Calculated properties

Within PBE+D3(BJ), a (11-20) slab of ordered Ga0.5Al0.5P (space group P3m1) (film thickness 3.9 Å) is found to have an electron affinity of 3.77 eV.
Within HSE, a two-dimensional crystal of Sb2Se2Te (space group R3m) (2L) (remark: doubtful) is found to have an electron affinity of 5.22 eV.
Within GGA-PBE, the (11-20) surface of AlBNP (space group P3m1) (4.8 Å film) is found to have an electron affinity of 3.97 eV.
The (11-20) surface of wurtzite InP (space group P63mc) (8.3 Å film) was studied in PBE+D4, where its electron affinity equals 3.89 eV. Experimentally, InP (F-43m) has an electron affinity of 4.4 eV (approximate value).
Within DFT-LDA, a two-dimensional crystal of ordered InTe0.25Se0.25S0.5 (space group Cm) (3L) (remark: doubtful) is found to have an electron affinity of 4.59 eV.
A (001) slab of Ruddlesden-Popper Ba2PbO4 (space group I4/mmm) (film thickness 19.9 Å) was studied in optB88-vdW, where its electron affinity equals 2.37 eV.
A (010) slab of GeSi5 (space group Imm2) (H-capped slab of thickness 11.6 Å) was studied in r²SCAN, where its electron affinity equals 3.55 eV.
Within rSCAN, a (001) slab of Sb3N5 (space group Cmcm) (film thickness 15.6 Å) is found to have an electron affinity of 5.60 eV.
A (11-20) slab of PbSiGe2 (space group P3m1) (film thickness 4.2 Å) was studied in GGA-PBEsol, where its electron affinity equals 4.49 eV.
A (11-20) slab of ordered Sc0.5Al0.5N (space group P3m1) (film thickness 10.0 Å) was studied in r²SCAN, where its electron affinity equals 1.81 eV.
Within DFT-LDA, a two-dimensional crystal of ordered CdIBr0.5Cl0.5 is found to have an electron affinity of 4.06 eV.
The (0001) surface of GaP (space group R-3m) (6.4 Å film) was studied in GGA-PBE, where its electron affinity equals 3.23 eV. In experiments on GaP (cubic, F-43m), the electron affinity is 4 eV.
Within GGA-PBE, a (11-20)-oriented film of ordered Cs0.5K0.5Br (approximately 7 Å thick) is found to have an electron affinity of 1.57 eV.
A (010) slab of ordered Ge0.5Si0.5O2 (space group Cmmm) (film thickness 9.2 Å) was studied in GGA-PBEsol, where its electron affinity equals 5.63 eV.
A (001) slab of ordered Sn0.5Ge0.5O2 (space group P-42_1m) (film thickness 12.2 Å) was studied in r²SCAN, where its electron affinity equals 5.60 eV.
A (11-20) slab of InGaZnO4 (space group R3m) (film thickness 8.4 Å) was studied in PBE0+D4 (remark: doubtful: the cell's symmetry or starting geometry may have kept it from a lower structure), where its electron affinity equals 3.92 eV.